Simulation summary

Compound & Symmetry & Theory & Remark & Result \\
\hline
perovskite NaSbO$_{3}$(100) & Pnma & r2SCAN+rVV10 & about 1.5 eV less on a face of like energy & electron affinity (semilocal DFT) 4.88 eV; ionization potential (semilocal DFT) 7.08 eV \\
W$_{2}$Zn$_{2}$Na$_{2}$O$_{9}$ & P$\bar{3}$c1 & hybrid DFT (HSE06) & - & volume per atom 12.0 Å³/atom \\